First-principles data

formula  case  functional  remark  result
TiN(111) + 1 ML O (next-layer N sites) + 1/3 ML H (on O)  reaction O-H* + Ru(PhEt)(Et-chd) → O-Ru(PhEt)(Et-chd·H)* (Ru(PhEt)(Et-chd) = (1-ethyl-1,4-cyclohexadiene)(ethylbenzene)ruthenium), 0.93 nm² cell  optB88-vdW//r²SCAN+rVV10  r2SCAN+rVV10 missed its lab check on barriers; a higher saddle may lie on the way  apparent barrier (transition state vs. separated reactants) 0.00 eV
SiO2(101) (α-cristobalite, 4.9 single SiOH/nm²)  reaction Ru(tmm)(CO)3 → Ru(tmm)(CO)2* + CO (Ru(tmm)(CO)3 = tricarbonyl(trimethylenemethane)ruthenium) at a full inhibitor layer of (dimethylamino)trimethylsilane (bound by SiMe3(NMe2) + H* → SiC3H9* + C2H7N; 2.5 per nm²), 1.63 nm² cell  ωB97M-V//r²SCAN+rVV10  not checked against measurements  apparent barrier (transition state vs. separated reactants) 1.87 eV; activation barrier relative to the adsorbed state 2.39 eV; TS energy on the inhibited surface relative to that on the uninhibited surface, each at its best site 0.85 eV; final-state energy with products adsorbed, relative to reactants at infinite separation 1.32 eV; E(separated products) − E(separated reactants) 1.38 eV
bare ruthenium(0001)  reaction Ru(tmm)(CO)3 → C7H5O3Ru* + H* (by C-H scission; Ru(tmm)(CO)3 = tricarbonyl(trimethylenemethane)ruthenium) at a full inhibitor layer of 1,3-dimethylimidazol-2-ylidene (bound by IMe → C5H7N2* + ½ H2; 3.8 per nm²), less one molecule per cell,, 1.57 nm² cell  rev-vdW-DF2//r²SCAN+rVV10  not checked against measurements; the top may be a constrained point on the way into the layer  apparent barrier (transition state vs. separated reactants) 0.09 eV; activation barrier relative to the adsorbed state 0.80 eV
(110) face of tungsten with a half monolayer of atomic oxygen adsorbed in threefold hollow positions (2×1 periodicity)  reaction Ru(tmm)(CO)3 → Ru(tmm)(CO)2* + CO* (Ru(tmm)(CO)3 = tricarbonyl(trimethylenemethane)ruthenium) at a full inhibitor layer of (dimethylamino)trimethylsilane (bound by SiMe3(NMe2) → SiC3H9* + C2H6N*; 1.2 per nm²), less one molecule per cell,, 1.70 nm² cell  optB88-vdW//r²SCAN+rVV10  not checked against measurements; from a constrained structure, not a true saddle; other bonds change too; the top may be a constrained point on the way into the layer  apparent barrier (transition state vs. separated reactants) -0.37 eV; TS energy on the inhibited surface relative to that on the uninhibited surface, each at its best site 0.23 eV
a-HfO2 with a surface OH coverage of 6.7 per nm²  reaction O-[C3H9Si]* + Hf(NO3)4 → O-Hf(NO3)3* + [C3H9Si]NO3 at a full inhibitor layer of (dimethylamino)trimethylsilane (bound by SiMe3(NMe2) + H* → SiC3H9* + C2H7N; 2.5 per nm²), less one molecule per cell,, 1.19 nm² cell  r²SCAN+rVV10  not checked against measurements; one patch of a glass that a learned potential made  apparent barrier (transition state vs. separated reactants) -0.25 eV; activation barrier relative to the adsorbed state 2.03 eV; final-state energy with products adsorbed, relative to reactants at infinite separation -0.82 eV; E(separated products) − E(separated reactants) -0.23 eV
bare Cu(111)  reaction [C4H9S]* + Co(CO)3(NO) → [C4H9S]Co(CO)2(NO)* + CO at a full inhibitor layer of butanethiol (bound by BuSH → C4H9S* + ½ H2; 6.1 per nm²), less one molecule per cell,, 1.48 nm² cell  optB88-vdW//r²SCAN+rVV10  not checked against measurements; the top may be a constrained point on the way into the layer  apparent barrier (transition state vs. separated reactants) 0.94 eV; activation barrier relative to the adsorbed state 1.59 eV